compound; space group; case; functional; magnetic moment [Bohr magnetons per atom]
PdCoTi₂; P4/mmm; -; r2SCAN; 0.05
GaCuU; P6₃/mmc; (101̄0) surface plane, film thickness 15.8 Å; PBEsol; 0.82